{"formula": "Bi₂SnS₄", "sg": "#166", "xc": "r2SCAN+rVV10 shifted to the HSE06 gap", "RI at 589 nm (polarization ⊥ c)": 4.93, "n (E ∥ c, λ = 589 nm)": 4.16}
{"formula": "C₃₀H₂₄N₄O₂", "sg": "#1", "xc": "r2SCAN+rVV10 shifted to the HSE06 gap", "refractive index for 589 nm light polarised at an angle of 37° to the b-axis": 1.66, "principal index of refraction at λ = 589 nm with vibration direction 43° from c": 1.97, "n (λ = 589 nm, E at 28° to a)": 2.27}